Simulation summary

We ran MACE-MPA-0 (machine-learned potential) on Nb4SiGe2Sn3 (space group Imm2, #44) and found that its volume per atom is 21.1 A^3/atom.